Relaxed structures from a DFT study of the gas-phase ligand exchange AlH(CH3)2 + Al(N(CH3)2)3 → AlH(N(CH3)2)(CH3) + Al(N(CH3)2)2(CH3)

They can include metastable forms and fragments. Learned potentials proposed many of the starting structures.

The products' complex (2 Al, 8 C, 25 H and 3 N atoms, singlet), relaxed in ωB97X-D3(BJ):
38
pbc="F F F"
Al -0.588 1.917 0.394
C -0.999 2.72 -1.348
H -0.368 3.611 -1.517
H -0.864 2.063 -2.222
H -2.046 3.072 -1.371
C 0.766 -1.83 1.976
H 1.808 -2.186 1.901
H 0.679 -1.305 2.941
H 0.131 -2.731 2.046
H -0.759 2.801 1.716
Al 0.276 -0.74 0.419
C 0.115 -1.03 -2.478
H 1 -1.045 -3.148
H -0.22 0.016 -2.412
H -0.687 -1.594 -2.999
N 0.408 -1.575 -1.174
C 0.85 -2.951 -1.267
H 1.769 -3.052 -1.881
H 0.082 -3.604 -1.732
H 1.072 -3.363 -0.271
C -1.961 0.021 2.033
H -2.848 0.656 2.198
H -1.2 0.317 2.767
H -2.24 -1.028 2.231
N -1.448 0.184 0.661
C -2.496 -0.179 -0.304
H -2.147 -0.024 -1.331
H -3.399 0.439 -0.152
H -2.783 -1.239 -0.199
C 1.871 1.263 1.697
H 2.237 2.303 1.751
H 2.734 0.583 1.797
H 1.207 1.1 2.557
N 1.15 1.026 0.434
C 2.045 1.293 -0.702
H 2.429 2.328 -0.665
H 1.515 1.16 -1.652
H 2.908 0.605 -0.696

The reactants' complex (2 Al, 8 C, 25 H and 3 N atoms, singlet), relaxed in ωB97X-D3(BJ):
38
pbc="F F F"
Al 0.57 1.372 -1.481
C 2.24 1.275 -2.497
H 2.776 0.319 -2.379
H 2.938 2.078 -2.199
H 2.048 1.407 -3.576
C -0.784 2.756 -1.752
H -1.729 2.517 -1.238
H -0.448 3.741 -1.383
H -1.017 2.88 -2.823
H -0.25 -0.175 -1.644
Al -0.31 -0.636 0.022
C -2.302 -0.374 2.019
H -2.737 0.591 2.355
H -3.034 -1.166 2.282
H -1.4 -0.554 2.631
N -1.979 -0.37 0.61
C -3.134 -0.149 -0.229
H -3.904 -0.937 -0.101
H -2.848 -0.137 -1.293
H -3.627 0.822 -0.012
C 0 -3.26 1.07
H 0.703 -3.531 1.884
H -0.949 -2.949 1.536
H -0.203 -4.187 0.495
N 0.52 -2.206 0.225
C 1.722 -2.594 -0.477
H 2.02 -1.822 -1.206
H 1.576 -3.532 -1.049
H 2.583 -2.76 0.204
C 0.199 1.9 1.333
H 0.745 2.859 1.307
H -0.848 2.083 1.06
H 0.222 1.523 2.369
N 0.799 0.927 0.406
C 2.184 0.632 0.804
H 2.796 1.551 0.815
H 2.216 0.18 1.81
H 2.646 -0.074 0.104

An intermediate (2 Al, 8 C, 25 H and 3 N atoms, singlet), relaxed in ωB97X-D3(BJ):
38
pbc="F F F"
Al -1.989 -0.033 1.231
C -0.638 -1.693 1.291
H -1.082 -1.749 2.303
H 0.421 -1.931 1.502
H -1.045 -2.545 0.726
C -1.689 1.137 2.769
H -1.965 0.641 3.716
H -0.636 1.45 2.858
H -2.299 2.055 2.704
H -3.389 -0.747 0.967
Al 0.263 -0.404 -0.128
C -0.162 -2.367 -2.213
H -0.349 -2.08 -3.269
H 0.269 -3.389 -2.23
H -1.142 -2.444 -1.717
N 0.706 -1.437 -1.527
C 2.051 -1.457 -2.066
H 2.49 -2.475 -2.036
H 2.713 -0.798 -1.486
H 2.084 -1.124 -3.125
C 2.011 0.498 2.032
H 1.904 1.472 2.554
H 1.433 -0.239 2.612
H 3.08 0.212 2.105
N 1.554 0.564 0.665
C 2.276 1.556 -0.101
H 1.922 1.585 -1.146
H 3.366 1.351 -0.136
H 2.155 2.579 0.313
C -2.102 0.38 -1.589
H -1.54 0.562 -2.52
H -2.383 -0.681 -1.561
H -3.034 0.969 -1.616
N -1.297 0.73 -0.409
C -1.04 2.178 -0.374
H -0.51 2.507 -1.284
H -1.986 2.743 -0.309
H -0.42 2.427 0.495
